First-principles data

| compound | space group | system | experiment | functional | electron affinity [eV] |
|---|---|---|---|---|---|
| ordered MgSe₀.₅S₀.₅(112̄0) surface | P3m1 | terminated by Mg₂SeS over Mg₂SeS, from the bulk band edges | - | HSE06 hybrid DFT | 3.0 |
| gamma-In₂Se₃(101̄0) surface | - | terminated by Se over half a plane of Se, 2 In, half a plane of Se and Se, from the bulk band edges | In2Se3 (α): electron affinity 3.6 eV (nanostructure, 57 nm thick nanosheet) | r2SCAN+rVV10 | 4.2 |